DFT results

Q: What does DFT (PBEsol) give for rhombohedral HgGeF6 (space group No. 148)?
A: The D_calc is 5.822 g/cm³, the average distance from each atom to its closest neighbor is 1.877 Å, the unit cell dimension a is 5.193 Å, the lattice parameter c is 14.19 Å and the Ge-site bond length averaged over the 6 nearest neighbours is 1.816 Å.

Q: What does GFN1-xTB (tight binding) give for rhombohedral GaAlP2 (space group No. 166) ((0001)-plane biaxial strain: +1%)?
A: The volume per atom is 23.4 Å³/atom.

Task: estimate the DFT (PBEsol) result for tetragonal Rb4GaBr5 (space group No. 79) (cell parameters taken from K4GaBr5) (remark: without LO-TO splitting).
Answer: top zone-centre optical mode 129 1/cm

Q: What does DFT-LDA give for trigonal CdHg4Zn3Te8 (space group No. 156)?
A: The formation energy from the elements is -0.25 eV/atom.

Task: estimate the hybrid DFT (HSE06) result for tetragonal Mg3Zn2In (space group No. 123).
Answer: theoretical bandgap energy 0.00 eV

Task: estimate the mTASK result for rhombohedral Ba2LaRuO6 (space group No. 148) (under uniaxial strain of -2% in the [11-20] direction) (remark: not the ground state).
Answer: magnetic moment 0.30 Bohr magnetons per atom

Task: estimate the MS-PBEl result for MgYLu2O (space group P4/mmm).
Answer: volume per atom 21.7 Å³/atom

Q: What does DFT (r2SCAN) give for tetragonal TiTaWAl (space group No. 99)?
A: The mean density of states in a window of roughly ±0.4 eV centred on EF is 0.527 states/eV per atom and the largest normal-mode wavenumber at the simulation cell's Brillouin-zone center is 334.4 1/cm.

Q: What does hybrid DFT (HSE06) give for Ga3P2Sb (space group Cm)?
A: The volume per atom is 23.0 Å³/atom.

Q: What does hybrid DFT (HSE06) give for rhombohedral V4Si3Ge (space group No. 146)?
A: The theoretical bandgap energy is 0.00 eV.

Q: What does PET-OMat-S+D3(BJ) (machine-learned potential) give for cubic LiTiRuAs (space group No. 216)?
A: The polycrystalline shear modulus in the Voigt-Reuss-Hill approximation is 75.28 GPa, the polycrystalline Young's modulus (Hill) is 195.6 GPa, the C11 is 216.2 GPa, the C12 is 135.1 GPa, the C44 is 113.8 GPa and the Poisson's ratio (Voigt–Reuss–Hill average) is 0.299.

Task: estimate the hybrid DFT (HSE06) result for tetragonal NaLi2F3 (space group No. 139) (remark: without LO-TO splitting).
Answer: top zone-centre optical mode 513 1/cm

Task: estimate the DFT (PBEsol) result for tetragonal AgPN2 (space group No. 122) (pressure: 8 GPa) (remark: without LO-TO splitting).
Answer: top zone-centre optical mode 1098 1/cm

Q: What does rev-vdW-DF2 give for rhombohedral InGaS2 (space group No. 160) ((0001)-plane biaxial strain: -2%)?
A: The volume per atom is 23.5 Å³/atom.

Task: estimate the DFT (r2SCAN) result for pyrite-type SnO2 (space group Pa-3) (-0.5% uniaxial strain along [111]).
Answer: lowest optical phonon frequency at Γ (imaginary shown as negative) 107.4 1/cm

Task: estimate the RPA@PBEsol result for tetragonal FeNiCu2 (space group No. 99) (remark: doubtful: it includes the strain energy of another functional's geometry).
Answer: formation energy from the elements 0.01 eV/atom

Q: What does hybrid DFT (HSE06) give for ScAlN2 (space group P4/nmm) (at 3 GPa)?
A: The theoretical direct band gap is 1.260 eV.

Task: estimate the PET-OMat-S (machine-learned potential) result for tetragonal MoCo (space group No. 123) ((001)-plane biaxial strain: +1%).
Answer: volume per atom 13.1 Å³/atom

Q: What does vdW-DF-cx give for trigonal Hf2SnS2Se4 (space group No. 156) (under uniaxial strain of +2% in the [11-20] direction)?
A: The theoretical direct band gap is 1.215 eV.

Task: estimate the DFT (PBEsol) result for orthorhombic AuBi (space group No. 63).
Answer: K0 56 GPa

Task: estimate the hybrid DFT (HSE06) result for tetragonal Cd3Be2SeTe4 (space group No. 119).
Answer: theoretical bandgap energy 1.83 eV

Q: What does DFT (PBEsol) give for monoclinic In3GaN2SbAs (space group No. 8) (remark: doubtful: differences from other cells or methods may come from unequal k-meshes, smearings or other settings)?
A: The largest normal-mode wavenumber at the simulation cell's Brillouin-zone center is 520.8 1/cm.

Task: estimate the DFT (r2SCAN) result for tetragonal Sr2PtCoSi2 (space group No. 115).
Answer: volume per atom 23.9 Å³/atom

Q: What does rigid-ion Morse (force field) give for rhombohedral Sc2LiCuO4 (space group No. 166) ((2,2) superlattice)?
A: The volume per atom is 12.8 Å³/atom.

Task: estimate the DFT (r2SCAN) result for hexagonal VCoGe (space group No. 194) ((0001)-plane biaxial strain: -0.8%) (remark: doubtful: the average over energy may be far from the value at the Fermi level itself, and can even change the other way).
Answer: mean density of states in a window of roughly ±0.2 eV centred on EF 0.986 states/eV per atom

Q: What does hybrid DFT (HSE06) give for trigonal MgRh2ZnGa2 (space group No. 164)?
A: The volume per atom is 14.4 Å³/atom.

Q: What does MACE-MPA-0 (machine-learned potential) give for rhombohedral V2GeO (space group No. 160) (remark: doubtful: it relaxed to a cell whose proportions differ from the given one's by over 8%)?
A: The volume per atom is 13.8 Å³/atom.

Task: estimate the PET-OMat-S (machine-learned potential) result for half-Heusler TaIrSn.
Answer: K0 188 GPa

Task: estimate the HISS result for monoclinic CuAgB2S2Se2 (space group No. 5) ((010)-plane biaxial strain: +0.8%).
Answer: theoretical bandgap energy 3.04 eV

Q: What does DFT (PBEsol) give for orthorhombic MnInCd (space group No. 47)?
A: The K0 is 61 GPa.

Q: What does hybrid DFT (HSE06) give for rhombohedral NaLi2BiI6 (space group No. 146)?
A: The formation energy from the elements is -1.08 eV/atom.

Task: estimate the DFT (r2SCAN) result for YCO (space group C2/m).
Answer: lowest optical phonon frequency at Γ (imaginary shown as negative) 121.8 1/cm